DFT results

When a free-standing (100) slab of polar orthorhombic (Pca21) ZrO2 with 6 cation layers (polar axis c, with 1 H2O taken up on each face per 26 Å² cell) is calculated with r²SCAN+rVV10 (remark: this method missed its lab check; the bare film is only metastable), the energy change from the bare film (per H2O taken up, negative if favorable) is -1.999 eV.
When a free-standing (110) film of 6 cation layers cut from tetragonal (P42/nmc) Hf0.5Zr0.5O2 (indexed on a 3.6 × 3.6 × 5.2 Å cell, Hf and Zr in alternate planes, with 2 × (O replaced by 2 F) on each face per 26 Å² cell) is calculated with r²SCAN+rVV10 (remark: not checked against measurements; the bare film is only metastable; it may have no barrier to the lower form; only metastable), the energy change from the bare film (per O replaced by 2 F, taking up HF and giving off H2O, negative if favorable) is -2.913 eV and the change in ionisation energy from the bare film (from the bulk band edge, mean of both faces) is 0.15 eV.